DFT results

1. B20 PtAl, (201) facet: DFT (r2SCAN) workfunction 4.93 eV
2. orthorhombic Hf6Zr3N (space group Cmc21), (310) facet: DFT (r2SCAN) workfunction 3.28 eV